Simulation summary

harmonic transition-state theory on optB88-vdW//rev-vdW-DF2 gives the dissociation of adsorbed HI into adsorbed H and I on Ru(0001) with 2.9 preadsorbed CH2CHCH2 per nm² (A = 1.02 nm²) (remark: the same calculation in rev-vdW-DF2 missed its lab check on clean surfaces' barriers) a 200 °C forward rate constant, log10(k/s⁻¹) of 12.5, a 300 °C forward rate constant, log10(k/s⁻¹) of 12.5, a 400 °C forward rate constant, log10(k/s⁻¹) of 12.6 and a log10 of the reverse rate coefficient in s⁻¹ per surface site at 300 °C, for unit coverages of the reacting species of -6.9.
harmonic transition-state theory on optB88-vdW//rev-vdW-DF2 gives the dissociation step *CHCHCHCHCCHCH → *CHCHCCHCH + *C2H2 on the (100) facet of Rh (remark: the same calculation in rev-vdW-DF2 missed its lab check on barriers) a 200 °C forward rate constant, log10(k/s⁻¹) of 4.4, a 300 °C forward rate constant, log10(k/s⁻¹) of 6.1, a 400 °C forward rate constant, log10(k/s⁻¹) of 7.2 and a log10 of the reverse rate coefficient in s⁻¹ per surface site at 300 °C, for unit coverages of the reacting species of 1.3.
harmonic transition-state theory on rev-vdW-DF2 predicts that O loss from adsorbed HCOOH to give CHOH* and O* on Mo(321) after preadsorption of 2.4 C5H5 per nm² (A = 1.67 nm²) (remark: this method missed its lab check on clean surfaces' barriers; the layer has a lower arrangement that the search missed) has a 200 °C forward rate constant, log10(k/s⁻¹) of 10.9, a 300 °C forward rate constant, log10(k/s⁻¹) of 11.3, a 400 °C forward rate constant, log10(k/s⁻¹) of 11.6 and a log10 of the reverse rate coefficient in s⁻¹ per surface site at 300 °C, for unit coverages of the reacting species of 0.4.
harmonic transition-state theory on r2SCAN+rVV10//rev-vdW-DF2 gives the reaction HI* → H* + I* on Ir(111) precovered with 13.6 F per nm² (1.03 nm² cell) (remark: the same calculation in rev-vdW-DF2 missed its lab check on clean surfaces' barriers; an adsorbed state may be short-lived) a 200 °C forward rate constant, log10(k/s⁻¹) of 10.0, a 300 °C forward rate constant, log10(k/s⁻¹) of 10.5 and a 400 °C forward rate constant, log10(k/s⁻¹) of 10.8.
harmonic transition-state theory on r2SCAN+rVV10//rev-vdW-DF2 gives CH3CH(CH3)NH* → CH3CH(CH3)N* + H* on the Al-terminated NiAl(100) surface (remark: the same calculation in rev-vdW-DF2 missed its lab check on barriers) a 200 °C forward rate constant, log10(k/s⁻¹) of 1.3, a 300 °C forward rate constant, log10(k/s⁻¹) of 3.4, a 400 °C forward rate constant, log10(k/s⁻¹) of 4.9 and a log10 of the reverse rate coefficient in s⁻¹ per surface site at 300 °C, for unit coverages of the reacting species of 4.7.
harmonic transition-state theory on optB88-vdW//rev-vdW-DF2 gives the reaction NiCp2* → Ni(cyclo[CCHCHCHCH])(Cp)* + H* on Ni/Si-terminated NiSi(111) precovered with 5.2 CH3 per nm² (A = 1.54 nm²) (remark: the same calculation in rev-vdW-DF2 missed its lab check on clean surfaces' barriers; the barrier may be too high, as the path starts above the reactants' lowest state; the layer rearranges into a higher form than its reference, and a lower one may exist; may be too fast, as any rise to the separated fragments isn't counted) a 200 °C forward rate constant, log10(k/s⁻¹) of 0.0, a 300 °C forward rate constant, log10(k/s⁻¹) of 2.3, a 400 °C forward rate constant, log10(k/s⁻¹) of 3.9 and a log10(s_r) at 300 °C, with s_r the reactive sticking coefficient without blocking by the layer of -12.6.
harmonic transition-state theory on r2SCAN+rVV10//rev-vdW-DF2 predicts that the reaction Ni(CH2CHCH2)2* → Ni(CH2CHCH2)* + CH2CHCH2* on Ni-terminated δ-Ni2Si(100) (axes b < a < c) precovered with 4.8 I per nm² (A = 1.05 nm²) (remark: the same calculation in rev-vdW-DF2 missed its lab check on clean surfaces' barriers; close to its periodic image, so may depend on the cell's size; the layer rearranges into a higher form than its reference, and a lower one may exist; may be too fast, as any rise to the separated fragments isn't counted) has a 200 °C forward rate constant, log10(k/s⁻¹) of 9.9, a 300 °C forward rate constant, log10(k/s⁻¹) of 10.2 and a 400 °C forward rate constant, log10(k/s⁻¹) of 10.4.
harmonic transition-state theory on r2SCAN+rVV10//rev-vdW-DF2 gives the reaction Ru(Me-amd)2(CO)2* → Ru(CH3NC(CH3)NCH2)(Me-amd)(CO)2* + H* on Al-terminated RuAl(100) precovered with 14.9 Al per nm² (1.61 nm² cell, Me-amd: N,N'-dimethylacetamidinate) (remark: the same calculation in rev-vdW-DF2 missed its lab check on clean surfaces' barriers; the surface itself rearranges; the layer is metastable; may be too fast, as any rise to the separated fragments isn't counted) a 200 °C forward rate constant, log10(k/s⁻¹) of -2.8, a 300 °C forward rate constant, log10(k/s⁻¹) of 0.0, a 400 °C forward rate constant, log10(k/s⁻¹) of 1.9 and a log₁₀ of the surface reaction probability per collision from the gas phase at 300 °C of -1.3.
harmonic transition-state theory on RPBE//rev-vdW-DF2 gives the reaction CH3O* → HCHO* + H* on Al/Cu-terminated θ-CuAl2(101) a 200 °C forward rate constant, log10(k/s⁻¹) of -4.9, a 300 °C forward rate constant, log10(k/s⁻¹) of -1.9, a 400 °C forward rate constant, log10(k/s⁻¹) of 0.2 and a log10 of the reverse rate coefficient in s⁻¹ per surface site at 300 °C, for unit coverages of the reacting species of 5.1.
harmonic transition-state theory on optB88-vdW//rev-vdW-DF2 gives the reaction Ti(CH3CH(CH3)O)4* → Ti(CH3CH(CH3)O)3(CH3C(CH3)O)* + H* on Si/Ti-terminated C54-TiSi2(131) (axes a < b < c) (remark: the same calculation in rev-vdW-DF2 missed its lab check on barriers) a 200 °C forward rate constant, log10(k/s⁻¹) of 0.3, a 300 °C forward rate constant, log10(k/s⁻¹) of 2.5, a 400 °C forward rate constant, log10(k/s⁻¹) of 4.0, a log10 of the reverse rate coefficient in s⁻¹ per surface site at 300 °C, for unit coverages of the reacting species of 5.1 and a log₁₀ of the surface reaction probability per collision from the gas phase at 300 °C of 0.0.
harmonic transition-state theory on r2SCAN+rVV10//rev-vdW-DF2 predicts that the decomposition of adsorbed CHCCHC to adsorbed CCHCC and adsorbed H on silicon-terminated HfSi(210) (indexed with b < c < a) (remark: the same calculation in rev-vdW-DF2 missed its lab check on barriers) has a 200 °C forward rate constant, log10(k/s⁻¹) of 1.2, a 300 °C forward rate constant, log10(k/s⁻¹) of 3.3, a 400 °C forward rate constant, log10(k/s⁻¹) of 4.9 and a log10 of the reverse rate coefficient in s⁻¹ per surface site at 300 °C, for unit coverages of the reacting species of 7.3.
harmonic transition-state theory on r2SCAN+rVV10//rev-vdW-DF2 predicts that the reaction HfH(NH2)(Cp)* → Hf(NH2)(Cp)* + H* on Hf/N-terminated HfN(100) (remark: the same calculation in rev-vdW-DF2 missed its lab check on barriers) has a 200 °C forward rate constant, log10(k/s⁻¹) of 2.8, a 300 °C forward rate constant, log10(k/s⁻¹) of 4.6, a 400 °C forward rate constant, log10(k/s⁻¹) of 5.9 and a log10 of the reverse rate coefficient in s⁻¹ per surface site at 300 °C, for unit coverages of the reacting species of 8.5.